Calculated properties

ordered Ba0.75Sr0.25SiN2 (Cm, no. 8) by revPBE+D3(BJ) (remark: doubtful: it includes the strain energy of another functional's geometry) => E_mix (ref. BaSiN2 and SrSiN2, both Cmce) 8.698 meV atom⁻¹